DFT results

Zn2TiO4 in P4322, As substituting for Zn (6-fold site), 1 in 8
functional: DFT (r2SCAN)
net spin magnetisation per cell: 1 Bohr magnetons
maximum spin magnetic moment on a single atom: 0.419 Bohr magnetons

monoclinic Ga$_{4}$N$_{2}$PAs in Cm, no. 8
functional: MACE-MPA-0 (machine-learned potential)
E$_{f}$: -0.17 eV/atom

SrRhAs in P63/mmc
functional: hybrid DFT (HSE06)
remark: doubtful: it includes the strain energy of another functional's geometry
E$_{f}$: -0.92 eV/atom

hexagonal MoTe$_{2}$ in P6$_{3}$mc, no. 186, free-standing 2D crystal, 3-layer
functional: r2SCAN+rVV10
cleaving energy: 0.35 J/m²

La2Cu3AuAs4 in C222, P substituting for As (site 3 of 3), 1 in 12
functional: DFT-PBEsol
density of states within about 0.4 eV of the Fermi energy: 0.240 states/eV per atom

(110) tetragonal Hf$_{2}$Nb$_{2}$Zn surface in I4/mmm, no. 139, film thickness 7.0 Å
functional: DFT-PBEsol
WF: 4.44 eV

CdIn2SnAs3P in Cm
functional: PET-OMat-S (machine-learned potential)
speed of sound (shear waves, polycrystal): 2.209 km/s
Debye temperature derived from elastic moduli: 239.2 K

trigonal BaSi2 in P-3m1, neutral Ba vacancy, 27-atom cell
functional: hybrid DFT (HSE06)
density of states within about 0.4 eV of the Fermi energy: 0.298 states/eV per atom

Pd$_{5}$Sn, (110) thin film, ~9 Å thick ({111} of the parent cubic lattice)
functional: HSEsol
WF: 5.05 eV

monoclinic Sb$_{6}$SeTe$_{8}$ in C2/m, no. 12, free-standing 2D crystal, 2-layer
functional: HSE06+D3
theoretical band gap E$_{g}$: 0.74 eV

(11$\bar{2}$0) rhombohedral ordered Mg$_{0.5}$Cd$_{0.5}$S$_{0.75}$Te$_{0.25}$ surface in R3m, no. 160, film thickness 6.3 Å
functional: hybrid DFT (HSE06)
surface energy per unit area: 0.41 J/m²

(001) tetragonal TiNiCu$_{2}$ surface in P4/nmm, no. 129, film thickness 10.4 Å
functional: TM
remark: doubtful: it includes the strain energy of another functional's geometry
surface energy per unit area: 2.57 J/m²

(010) orthorhombic ordered Cd$_{0.8}$Zn$_{0.2}$S$_{0.8}$Se$_{0.2}$ surface in Imm2, no. 44, film thickness 8.1 Å
functional: HSE03+SOC
theoretical minimum direct band gap: 2.281 eV

monoclinic La$_{8}$Ag$_{2}$Al in C2/m, no. 12
functional: DFT-PBEsol
V/N: 29.9 Å^3/atom

BaMgO2 in P4/nmm, (100) surface, 11.8 Å film
functional: DFT (r2SCAN)
surface energy per unit area: 0.99 J/m²

tetragonal La$_{2}$Ag$_{4}$ZnGa$_{3}$ in P$\bar{4}$m2, no. 115, neutral Zn-on-Ag antisite (ZnAg) (site 2 of 3), 30-atom supercell
functional: BEEF-vdW
density of states within about 0.4 eV of the Fermi energy: 0.658 states/eV per atom

orthorhombic BaMg$_{5}$Al$_{2}$ in Immm, no. 71
functional: DFT (r2SCAN)
cell parameter a: 4.588 Å
b-axis lattice constant: 8.340 Å
cell parameter along the c axis: 11.00 Å

hexagonal MoN in P6$_{3}$/mmc, no. 194, N-site Cl (ClN), 25% Cl doping
functional: DFT (r2SCAN)
cell parameter a: 2.882 Å
⟨d⟩ from the doped site to its 6 NNs: 2.706 Å

rhombohedral Ir$_{3}$S$_{8}$ in R$\bar{3}$, no. 148, S-site Se (SeS) (4-fold site), 1/24 substitution
functional: DFT (r2SCAN)
cell parameter a: 8.036 Å
cell parameter along the c axis: 9.948 Å
⟨d⟩ from the doped site to its 4 NNs: 2.420 Å
volumetric strain based on volume per atom: 1.036 %

orthorhombic SiO$_{2}$ in Ibam, no. 72, Si-site vanadium (site 2 of 2), 1/12 substitution
functional: DFT (r2SCAN)
theoretical energy of the lowest unoccupied state relative to the highest occupied state: 0.847 eV

orthorhombic Al$_{3}$PAs$_{2}$ in Imm2, no. 44
functional: DFT (r2SCAN)
E$_{f}$: -0.67 eV/atom

trigonal TiCo$_{2}$NiSi$_{5}$ in P3m1, no. 156
functional: r2SCAN-L
density of states within about 0.4 eV of the Fermi energy: 0.399 states/eV per atom

MgCd3Zn2O6 in Pm, Cu substituting for Zn (site 1 of 2), 1 in 4
functional: hybrid DFT (HSE06)
remark: doubtful: it includes the strain energy of another functional's geometry
ΔE$_{sub}$: 2.23 eV

monoclinic MoWVSnS$_{8}$ in Cm, no. 8
functional: HSE06+D3(BJ)
remark: doubtful: it includes the strain energy of another functional's geometry
E$_{f}$: -0.77 eV/atom